Computed values

Ge9Si (No. 160)
functional: DFT-PBEsol
remark: doubtful: the gap is so narrow that the bands may be crossed or inverted
calculated E_g: 0.13 eV